Computed values

Within r²SCAN+rVV10, a Ti adatom on Al(111) (remark: this method missed its lab check on metal adatoms) is found to have a ΔE_ads from the free atom (negative = exothermic) of -2.951 eV. Within r²SCAN+rVV10, HfCl4 adsorbed on Si0.5Ge0.5(100)-(2×1), with one H on each dimer atom (coverage 0.82 per nm², intact) (remark: one random arrangement of the alloy) is found to have a shortest bond from adsorbate Hf to surface H of 2.31 Å and a largest adsorption-induced change in Hf-Cl bond length of 0.024 Å. Within rev-vdW-DF2, the CH4 adsorbate on the Co/Si-terminated CoSi2(110) facet is found to have a ΔE_ZPE,ads of 0.01 eV, a sum of net atomic Bader charges over the adsorbate of -0.02 e, a work-function difference between the surface with and without the adsorbate, one adsorbate per 1.21 nm² of -0.10 eV and a harmonic ν_max of the adsorbate of 3057 cm^-1. Within DFT-r2SCAN, an In atom (bonded to 5 O; to 6 O without the defect; 3.68 Å from the defect) at interstitial H (charge -1; as H on metal; nearest metals Ga at 1.7 Å, In at 2.0 Å, Ga at 3.3 Å, In at 3.3 Å and In at 3.4 Å) in indium gallium oxide (amorphous, 1 In per 1 Ga) (remark: such values missed their lab check, which had only other elements; a learned potential made the glass; usually not the lowest form at this charge) is found to have a ¹¹⁵In nuclear quadrupole coupling constant (C_Q) of 251 MHz and an asymmetry η_Q of the quadrupole coupling tensor of 0.30. Within r²SCAN molecular dynamics, one impact of a neutral 25 eV He atom on bare W(100) (incident along the normal, on a line that passes 0.19 Å from W 1.5 Å below the top and 0.21 Å from W 4.7 Å below the top, slab at 0 K) (remark: one trajectory, not a mean) is found to have an E_kin of the remaining atoms at the final time step (96 fs) of 0.93 eV, a potential energy change at the end of the simulation (96 fs) of 0.90 eV and an E_diss (damping into the surrounding solid, end of the 96 fs run) of 0.01 eV. the reaction in which HF, acting with the H3O⁺ cation, splits the Al–O bond of Al(OH)2(H2O)–OSi(OH)3 (a cluster model of aluminum silicate) in water (1 M pre-complexed etchant, +3 explicit H2O, new metal-ligand bond forms first) was studied in LC-ωPBE-D3(BJ)/SMD//B3LYP-D4 (remark: this method missed its lab check; the change with temperature is unreliable; the metal has fewer neighbors than in many solids, so may react far more easily than its film; the metal may hold too few waters; ωB97M-V's barriers on metals are below measured ones; forms with a further bridge, which can be much lower, were left out), where its log10 of the Eyring rate constant per bond (s⁻¹) at 80 °C and 1 M preassociated etchant equals 1.4. Within transition-state theory on HSE06-D3(BJ)//r²SCAN+rVV10, the reaction C3H9OSi* + H* → C3H10OSi at a full inhibitor layer of chlorotrimethylsilane (bound by SiMe3Cl + H* → SiC3H9* + HCl; 2.7 per nm²) on amorphous Al2O3 with 7.2×10¹⁴ OH/cm² (supercell area of 1.11 nm²) (remark: r2SCAN+rVV10 missed its lab check on layers' densities and losses; one patch of a glass that a learned potential made; the slab has a lower form) is found to have a log10(net TOF / s⁻¹) at 150 °C, without competing reactions of 2.5, a log10(net TOF / s⁻¹) at 250 °C, without competing reactions of 5.7, a log10(net TOF / s⁻¹) at 350 °C, without competing reactions of 7.8 and a log10(net TOF / s⁻¹) at 450 °C, without competing reactions of 9.2. Within PBEsol on HSE06 geometries, the V(Si)–Te(Si) complex in diamond cubic elemental silicon (charge +1, spin 1/2, about Cs symmetry, nucleus: Si with 4 Si at 2.35 to 2.36 Å, 5.9 Å from the atom with the most spin) is found to have a net spin within the atom's Voronoi cell of 0.015 electrons. Within optB88-vdW//rev-vdW-DF2, the reaction Al(N(CH3)2)2(EtCp)* → Al(N(CH3)2)(EtCp)* + N(CH3)2* on Al/Ir-terminated IrAl(110) (remark: this method puts whole depositions too far uphill) is found to have a ΔE_r (each adsorbed species calculated separately) of 0.04 eV. Within RPBE//r²SCAN+rVV10, the etch reaction GaF3(s) + H(Me2amd)(g) → GaF2(Me2amd)(g) + HF(g) (Me2amd = N,N'-dimethylacetamidinate) of bulk GaF3 (space group R-3c) (remark: only r2SCAN+rVV10 has a lab check's verdict) is found to have an overall reaction energy per atom removed of 0.63 eV. Within transition-state theory on optB88-vdW//r²SCAN+rVV10, the reaction O-H* + Ta(NMe2)5 → O-Ta(NMe2)4* + HNMe2 (Ta(NMe2)5 = pentakis(dimethylamido)tantalum) on Cu2O(100) with 5.6 bridging OH/nm² (model of native copper oxide) (cell footprint 1.43 nm², gas pressure set to 10 Pa) (remark: not checked against measurements) is found to have an Arrhenius-form activation energy for release of the gaseous product from the surface at 250 °C of 0.78 eV and a 250 °C desorption rate constant of the gaseous product, as log10(k/s⁻¹) of 11.4. a single Sb adatom on bare θ-TaN(0001), ending in Ta was studied in rev-vdW-DF2 (remark: the same calculation in r2SCAN+rVV10 missed its lab check on barriers), where its lowest hopping diffusion barrier equals 0.519 eV. Within r²SCAN+rVV10, a free-standing (110) film of 8 cation layers cut from polar orthorhombic (Pmn21) HfO2 (indexed on a 3.4 × 5.1 × 3.8 Å cell, bare) (remark: not checked against measurements) is found to have an average metal–oxygen bond distance for surface O bonded to 2 cations of 2.03 Å, an average Bader charge on surface O atoms bonded to 2 cations of -1.29 e, an average metal–oxygen bond distance for surface O bonded to 3 cations of 2.14 Å, an average Bader charge on surface O atoms bonded to 3 cations of -1.33 e, an average metal–oxygen bond distance for surface O bonded to 4 cations of 2.19 Å and an average Bader charge on surface O atoms bonded to 4 cations of -1.34 e. Within DFT-r2SCAN, w-Al0.67Sc0.33N with 12.5% Si and 4.17% compensating vacancies on the cation sublattice (σ = 0, single SQS configuration, Al24Sc16Si6N48) (remark: not checked against measurements) is found to have a unit-cell parameter a of 3.247 Å and a cell parameter c of 5.000 Å. HfCl4 on the bare RuO2(110) surface (undissociated, 0.85 molecules/nm²) was studied in r²SCAN+rVV10 (remark: partly dissociated, with a bond stretched by over 18%; the slab's magnetism is unchecked; the slab's magnetism is probably much exaggerated), where its substrate deformation energy E_def,sub equals 0.96 eV, its deformation energy of the adsorbate equals 3.96 eV, its adsorbate-surface interaction energy E_int at the adsorbed geometry equals -8.23 eV, its E_ads,nl (nonlocal dispersion part of the adsorption energy) equals -0.72 eV, its zero-point vibrational energy difference upon adsorption equals 0.03 eV and its highest-frequency harmonic mode of the adsorbate equals 362 cm^-1. The reaction AlMe2(OiPr) → AlMe(OiPr)* + Me* (AlMe2(OiPr) = isopropoxodimethylaluminium) at a full inhibitor layer of (dimethylamino)trimethylsilane (bound by SiMe3(NMe2) → SiC5H14N* + ½ H2; 1.9 per nm²), less one molecule per cell, on Ru (0001), bare (cell footprint 1.57 nm², gas pressure set to 10 Pa) was studied in transition-state theory on optB88-vdW//r²SCAN+rVV10 (remark: not checked against measurements; an unconfirmed saddle; with estimated vibrations), where its log10(k_−1/s⁻¹) for the reverse step at 250 °C equals 9.9 and its decadic logarithm of the reaction probability per incident molecule at 250 °C equals 0.0. Within rev-vdW-DF2, splitting of chemisorbed SiBrI2 into adsorbed SiBrI and an iodine adatom on Si-terminated C54-type TiSi2(111) is found to have a TS Si···I distance (bond cleavage) of 3.24 Å, a ν_imag of the transition state (magnitude, slab frozen) of 30 cm^-1, a net charge on the adsorbate at the saddle point (Bader partitioning) of -0.58 e and a ΔE_ZPE‡ for the forward reaction of -0.01 eV. Interstitial Li in wurtzite ZnO (space group P63mc) (charge +1) was studied in DFT-HSE06, where its Li self-force constant along the softest principal axis equals 4.2 eV/Å², its on-site IFC of Li (intermediate axis) equals 6.5 eV/Å² and its largest eigenvalue of the on-site force-constant matrix of Li equals 6.5 eV/Å². Within optB88-vdW//rev-vdW-DF2, MoO2Cl2(ads) on B-precovered Mo(110) with an B areal density of 23.2 × 10^14 cm⁻² (A = 1.12 nm²) (remark: the same calculation in rev-vdW-DF2 missed its lab check on clean surfaces) is found to have an adsorption energy ΔE_ads (exothermic negative) of -1.92 eV. An In atom (neighbours O at 2.12, 2.18, 2.21 and 2.21 Å; H at 1.80 Å; nearest metal In at 3.26 Å; 1.8 Å from the defect) at an O vacancy holding one H (charge 0; as H on metal; the missing O was bonded to 3 In; nearest metals In at 2.1 Å, In at 2.5 Å, In at 2.5 Å, In at 3.3 Å and In at 3.6 Å) in glassy In2O3 was studied in DFT-r2SCAN (remark: a learned potential made the glass; it may ionize in a larger cell; this form is never the stable one in HSE06), where its s contribution to the local spin moment in the PAW sphere equals 0.014 electrons, its p contribution to the atom's net spin in its projector augmented-wave (PAW) sphere equals 0.016 electrons and its net spin of d character in the atom's projector augmented-wave sphere equals 0.002 electrons. An O atom (bonded to 3 Ga; 1.59 Å from the defect) at an O vacancy (charge +2; the missing O was bonded to 3 Ga; nearest metals Ga at 2.0 Å, Ga at 2.1 Å, Ga at 2.5 Å, In at 3.0 Å and Ga at 3.3 Å) in indium gallium oxide (amorphous, 1 In per 5 Ga) was studied in DFT-r2SCAN (remark: not checked against measurements; a learned potential made the glass; without the cell's charged background, about 0.2 eV higher per unit of positive charge; with the core hole its sign may differ), where its O 1s XPS binding energy shift (initial-state approximation) referenced to the mean of all O sites in the defect-free film equals 0.52 eV and its initial-state O 1s core-level binding energy shift relative to the same atom in the defect-free structure equals 0.68 eV. the sublimation Al2(C5H10N)2H4(s) → Al2(C5H10N)2H4(g) (C5H10N has SMILES C1CC[N-]CC1) (P21/c phase, molecular solid, 2 formula units in each primitive cell) was studied in rev-vdW-DF2 (remark: this method missed its lab check on differences between like compounds; this functional's sublimation energies depend on the pseudopotentials), where its vibrationless sublimation energy Δ_subE at 0 K equals 109.3 kJ mol⁻¹, its latent heat of sublimation at 298 K equals 104.6 kJ mol⁻¹, its E_coh (relative to isolated molecules at the in-crystal geometry) equals 110.5 kJ mol⁻¹ and its molecular relaxation energy (gas-phase minimum minus isolated molecule at its crystal geometry) equals -1.2 kJ mol⁻¹. the reactant complex for the gas-phase reaction of Si(CH3)3(OCH3) with Si(OH)(OSiH3)3 to give Si(CH3)3(OSi(OSiH3)3) and CH3OH (singlet; second reactant: a molecular model of a lone silanol; surface modeled: silica) was studied in ωB97M-V//ωB97X-D3(BJ) (remark: not checked against measurements), where its enthalpy at 298 K with respect to the infinitely separated reactants equals -42.9 kJ mol⁻¹. Within DFT-HSE06, the lithium zinc silicide Li2ZnSi (space group P6_3/mmc) (r2SCAN-optimized geometry) is found to have a mean Fermi velocity v_F of 7.80 ×10⁵ m/s.